Hf2CB in P4/nmm
functional: DFT (LDA)
volume: 12.7 Å³/atom